First-principles data

We ran r2SCAN+rVV10 on rhombohedral titanium niobium carbide (TiNb2C2) [R-3m, #166] and found that its modulus of rigidity (G) is 143 GPa and its Young's modulus (Y) is 358 GPa.

We ran the study of a defect (r2SCAN, against HSE06's band edges) on the Fe_i defect in rhombohedral perovskite BiAlO3 and found that its defect formation energy at mid-gap under the most favorable growth conditions is 3.02 eV and its interstitial E_f at EF = Eg/2 (elemental chemical potential) is 2.01 eV.